Computed values

According to r2SCAN, Ag7Au3Sb (P3m1) has a mean Ag Bader volume of 17.8 Å^3, a mean Au Bader volume of 21.5 Å^3 and a mean Sb Bader volume of 20.3 Å^3.

According to r2SCAN+rVV10, K2LaP2S7 (P2_1/c) has a mean K Bader volume of 21.9 Å^3, a mean La Bader volume of 20.9 Å^3, a mean P Bader volume of 10.2 Å^3 and a mean S Bader volume of 31.4 Å^3.

At the r2SCAN level, LaMnSbO (P4/nmm) shows a mean La Bader volume of 20.6 Å^3, a mean Mn Bader volume of 15.5 Å^3, a mean Sb Bader volume of 36.7 Å^3 and a mean O Bader volume of 14.0 Å^3.

At the r2SCAN level, Bi6MgO8(SO4)2 (C2) shows a mean Bi Bader volume of 19.7 Å^3, a mean Mg Bader volume of 4.9 Å^3, a mean S Bader volume of 3.6 Å^3 and a mean O Bader volume of 14.6 Å^3.

According to r2SCAN+rVV10, Al2Te5 (I4/m) has a mean Al Bader volume of 8.3 Å^3 and a mean Te Bader volume of 41.2 Å^3.

At the r2SCAN+U level, Fe10OF19 (Amm2) shows a mean Fe Bader volume of 9.5 Å^3, a mean O Bader volume of 14.5 Å^3 and a mean F Bader volume of 13.3 Å^3.

According to r2SCAN+rVV10, KEuSiSe4 (P21/m) has a mean K Bader volume of 21.4 Å^3, a mean Eu Bader volume of 19.5 Å^3, a mean Si Bader volume of 8.0 Å^3 and a mean Se Bader volume of 36.0 Å^3.

According to r2SCAN, Y6C2AsS3 (C2/m) has a mean Y Bader volume of 14.7 Å^3, a mean C Bader volume of 21.9 Å^3, a mean As Bader volume of 29.7 Å^3 and a mean S Bader volume of 27.6 Å^3.